{"compound": "beryllium zinc mercury sulfide (Be2ZnHgS4)", "space_group": "P-42m", "system": "ε_biax = -1% in the (001) plane", "method": "r2SCAN meta-GGA", "strain normal to the (001) plane [%]": 1.030}
{"compound": "silver arsenide (Ag3As11)", "space_group": "Cm", "system": "ε_biax = -2% in the (001) plane", "method": "HSE06 hybrid DFT", "remark": "doubtful: a label or description may not fit the structure that was computed", "strain normal to the (001) plane [%]": 1.434}